compound; symmetry; theory; elastic constant (C44) [GPa]; elastic constant (C55) [GPa]; elastic constant (C66) [GPa]; elastic constant (C14) [GPa]; elastic constant (C15) [GPa]; elastic constant (C16) [GPa]
Mn3CrSn2(PO4)6; P1; r2SCAN+U; 38.6; 38.8; 35.5; -4.2; -13.9; -1.7